DFT results

Formula, System, Theory, Remark, "κ_ph (T = 300 K, n_def = 1 × 10²¹ cm⁻³) [W/(m·K)]"
InP, "Cl_P, neutral, Cl relaxed off-center, resembling a vacancy-interstitial pair", r2SCAN + T-matrix and Boltzmann transport, "this method missed its lab check; rough, as it's largely extrapolated to long waves; rough, as an atom is too loosely held to be harmonic", 4.67